{"formula": "Ti2CoSe4(001)", "sg": "No. 12", "case": "10.7 Å thick film", "xc": "DFT (r2SCAN)", "remark": "doubtful", "surface energy [J/m²]": 1.2}
{"formula": "Y3Sc2", "sg": "R-3m", "case": "(11-20) surface, 6.8 Å film", "xc": "r2SCAN+SOC", "remark": "doubtful: it includes the strain energy of another functional's geometry", "surface energy [J/m²]": 1.2}
{"formula": "Co2SrN2(100)", "sg": "No. 140", "case": "9.0 Å thick film", "xc": "hybrid DFT (HSE06)", "remark": "doubtful: it includes the strain energy of another functional's geometry", "surface energy [J/m²]": 1.8}
{"formula": "nickel molybdate (NiMoO4)", "sg": "No. 63", "case": "(110) surface plane, 4.7 Å thick film", "xc": "DFT (r2SCAN)", "surface energy [J/m²]": 0.7}
{"formula": "NbSrO3(11-20)", "sg": "No. 167", "case": "11.4 Å thick film", "xc": "DFT (LDA)", "remark": "doubtful: it includes the strain energy of another functional's geometry", "surface energy [J/m²]": 1.7}
{"formula": "AgCsTeS3(001)", "sg": "No. 14", "case": "4.1 Å thick film", "xc": "DFT (PBEsol)", "surface energy [J/m²]": 0.3}
{"formula": "InRh5Sc4(110)", "sg": "No. 123", "case": "4.5 Å thick film", "xc": "DFT (PBEsol)", "surface energy [J/m²]": 1.6}
{"formula": "Ga3Ag3Mg(11-20)", "sg": "No. 166", "case": "8.3 Å thick film", "xc": "PET-OMAD-S (machine-learned potential)", "surface energy [J/m²]": 0.9}
{"formula": "ScNaK2F6(100)", "sg": "No. 87", "case": "11.9 Å thick film", "xc": "DFT (LDA)", "remark": "doubtful: it includes the strain energy of another functional's geometry", "surface energy [J/m²]": 0.7}
{"formula": "BiMnSe2Br(010)", "sg": "No. 62", "case": "8.0 Å thick film", "xc": "HSEsol", "remark": "not the ground state; doubtful: it includes the strain energy of another functional's geometry", "surface energy [J/m²]": 0.4}
{"formula": "V3Cr2", "sg": "I4/mmm", "case": "(001) surface, 21.8 Å film", "xc": "hybrid DFT (HSE06)", "remark": "doubtful: it includes the strain energy of another functional's geometry", "surface energy [J/m²]": 2.6}
{"formula": "InPdPtY(110)", "sg": "No. 216", "case": "11.8 Å thick film", "xc": "HSEsol", "remark": "doubtful: it includes the strain energy of another functional's geometry", "surface energy [J/m²]": 1.2}